La2Ni4Ga5 [Fmmm] by r²SCAN -> mean La Bader volume 21.6 Å³, mean Ni Bader volume 15.7 Å³, mean Ga Bader volume 16.6 Å³
monoclinic Ca<sub>6</sub>Pt<sub>3</sub>Ag [No. 11] by r²SCAN -> mean Ca Bader volume 16.4 Å³, mean Pt Bader volume 44.6 Å³, mean Ag Bader volume 38.4 Å³